First-principles data

1. c-Si, nearest-neighbor V_Si–Ga_Si pair, ground-state configuration in each charge state: DD-r²SCAN lowest principal value of the elastic dipole (positive if it expands the crystal) (charge 0) -11.4 eV, middle principal value of the elastic dipole (positive if it expands the crystal) (charge 0) -4.3 eV, highest principal value of the elastic dipole (positive if it expands the crystal) (charge 0) 2.3 eV
2. 4H-SiC (P63mc, hexagonal), nearest-neighbor Mg_Si–B_C pair, ground-state configuration in each charge state: HSE (remark: the pair may not be bound; not checked against measurements) lowest principal value of the elastic dipole (positive if it expands the crystal) (charge -3, Fermi level at the valence band top) 17.7 eV, middle principal value of the elastic dipole (positive if it expands the crystal) (charge -3, Fermi level at the valence band top) 17.7 eV, highest principal value of the elastic dipole (positive if it expands the crystal) (charge -3, Fermi level at the valence band top) 22.4 eV
3. ferroelectric orthorhombic HfO2, nearest-neighbor Ta_Hf–Al_Hf pair, ground-state configuration in each charge state: HSE (remark: not checked against measurements) lowest principal value of the elastic dipole (positive if it expands the crystal) (charge 0) -14.2 eV, middle principal value of the elastic dipole (positive if it expands the crystal) (charge 0) -11.6 eV, highest principal value of the elastic dipole (positive if it expands the crystal) (charge 0) -0.8 eV
4. hafnium zirconium oxide (HfZrO4) (Pc, monoclinic), nearest-neighbor N_O–Ga_Hf pair, ordered phase of the alloy, minimum-energy defect configuration at each q: HSE (remark: the supercell may bias an open shell's anisotropy; not checked against measurements) lowest principal value of the elastic dipole (positive if it expands the crystal) (charge +1, Fermi level at the valence band top) 1.5 eV, middle principal value of the elastic dipole (positive if it expands the crystal) (charge +1, Fermi level at the valence band top) 4.8 eV, highest principal value of the elastic dipole (positive if it expands the crystal) (charge +1, Fermi level at the valence band top) 7.9 eV